crystal & symmetry & method & superconducting temperature by anisotropic Eliashberg theory [K] & experiment \\
\hline
IrPdBe2 & No. 225 & anisotropic Eliashberg theory in PBEsol & 0.0 & - \\
CuHgSe2 & No. 115 & anisotropic Eliashberg theory in PBEsol & 0.9 & - \\
CuAl4 & No. 124 & anisotropic Eliashberg theory in PBEsol & 3.1 & - \\
ScZn2 & No. 194 & anisotropic Eliashberg theory in PBEsol & 1.5 & - \\
RuZn3 & No. 221 & anisotropic Eliashberg theory in PBEsol & 0.6 & - \\
Li2AuIn & No. 216 & anisotropic Eliashberg theory in PBEsol & 0.3 & - \\
ThSi2 & P6/mmm & anisotropic Eliashberg theory in PBEsol & 0.3 & superconducting temperature = 2.4 K (β) \\
RbK7ZnSn & No. 156 & anisotropic Eliashberg theory in PBEsol & 0.0 & - \\
Pt4Ag4Hg & No. 139 & anisotropic Eliashberg theory in PBEsol & 0.0 & - \\
Zr2Nb3Mo & No. 166 & anisotropic Eliashberg theory in PBEsol & 7.6 & - \\
Au4PbSb3 & Imm2 & anisotropic Eliashberg theory in PBEsol & 0.9 & - \\
BaSrGa4 & No. 191 & anisotropic Eliashberg theory in PBEsol & 1.1 & - \\
LiMgRhSn & No. 216 & anisotropic Eliashberg theory in PBEsol & 0.0 & - \\
ZrHg3 & Pm-3m & anisotropic Eliashberg theory in PBEsol & 1.1 & superconducting temperature = 3.28 K \\
MgPt & No. 123 & anisotropic Eliashberg theory in PBEsol & 0.0 & - \\
Pb3Bi & Cmcm & anisotropic Eliashberg theory in PBEsol & 5.1 & Pb0.75Bi0.25 (alloy, amorphous): superconducting temperature = 6.9 K (film) \\
La2C3 & No. 12 & anisotropic Eliashberg theory in PBEsol & 5.4 & La2C3 (Pu2C3 type, I-43d): superconducting temperature = 13.2 K \\
LiRh2Ge & No. 225 & anisotropic Eliashberg theory in PBEsol & 0.0 & - \\
PdSb5 & No. 164 & anisotropic Eliashberg theory in PBEsol & 5.6 & - \\
ThBeSi & P63/mmc & anisotropic Eliashberg theory in PBEsol & 0.0 & - \\
ZrNiAl-type LaPdSn & - & anisotropic Eliashberg theory in PBEsol & 0.0 & - \\
TaNb & No. 67 & anisotropic Eliashberg theory in PBEsol & 11.3 & - \\
Ca2Rh3Sb & No. 166 & anisotropic Eliashberg theory in PBEsol & 0.2 & - \\
Rb4BaSrAg2 & No. 160 & anisotropic Eliashberg theory in PBEsol & 0.0 & - \\